Calculations on scheelite GdNbO<sub>4</sub>(101) (terminated by GdO over O, from the bulk band edges) with r2SCAN meta-GGA yield an ionization potential of 5.81 eV.
Calculations on TeO<sub>2</sub>(110) (space group Ima2) (terminated by O over Te, from the bulk band edges) with HSE06 hybrid DFT yield an ionization potential of 6.92 eV.
Calculations on Cu<sub>2</sub>SiSe<sub>3</sub>(010) (space group Cmc2<sub>1</sub>) (terminated by Cu<sub>2</sub>SiSe<sub>3</sub> over Cu<sub>2</sub>SiSe<sub>3</sub>, from the bulk band edges) with HSE06 hybrid DFT yield an ionization potential of 5.69 eV.
Calculations on Ba<sub>2</sub>CaF<sub>6</sub>(110) (space group Immm) (terminated by F over 2 F, from the bulk band edges) with r2SCAN meta-GGA yield an ionization potential of 7.76 eV.